| crystal | symmetry | system | functional | result |
|---|---|---|---|---|
| Mg2Ge2PBi3 | C2 | applied [001]–[010] shear of +6.75% | M11 | theoretical E_g (direct) 3.780 eV |
| ZnMg2O3 | Immm | - | r2SCAN | a 2.989 Å; unit-cell parameter b 4.221 Å; cell length c 8.958 Å; ρ 4.760 g/cm³; average nearest-neighbor distance 2.096 Å; smallest first-neighbour distance of oxygen 2.089 Å |
| Ru2MoW | P4/mmm | - | LDA | density of states within about 0.2 eV of the Fermi energy 0.995 states/eV per atom; mean Fermi velocity ⟨v_F⟩ 5.376 10⁵ m/s |
| TiHfN2 | R-3m | - | r2SCAN | basal-plane ρλ 6.788 10⁻¹⁶ Ω m²; ρλ along the c-axis 8.596 10⁻¹⁶ Ω m² |
| FeRhNi | I4mm | - | PBEsol+DMFT | theoretical E_g 0.00 eV |
| PtLaMgGe2 | I-4m2 | - | PBEsol | compression modulus 102 GPa |
| Pt8Re | I4/mmm | - | PET-OMat-S (machine-learned potential) | C44 101.7 GPa; Poisson's ratio (Voigt–Reuss–Hill average) 0.361; longitudinal acoustic velocity (polycrystalline average) 4.109 km/s; S-wave velocity of the polycrystalline material 1.918 km/s; θ_D from elastic constants 257.9 K |
| VPt | P4/mmm | +2% biaxial strain in the (001) plane, other dimensions held | LAK | density of states within about 0.2 eV of the Fermi energy 0.721 states/eV per atom; mean Fermi velocity ⟨v_F⟩ 4.267 10⁵ m/s; strain energy E_s 18.00 meV/atom; mean biaxial stress (tension positive) 10.16 GPa |
| Pt2K4S2TeSe | Cm | - | r2SCAN | θ_D from elastic constants 197.9 K |
| Pd7Ti | Fm-3m | - | SCAN+rVV10 | density of states within about 0.2 eV of the Fermi energy 1.047 states/eV per atom |
| CaAgRhH6 | F-43m | - | LDA | orientationally averaged electronic relative permittivity ε_r,∞ 5.796; polarization-averaged long-wavelength refractive index 2.407; optical anisotropy Δn (n_e − n_o) 0.000 |
| MoRuSi4C6 | P3m1 | - | PBEsol | compression modulus 221 GPa |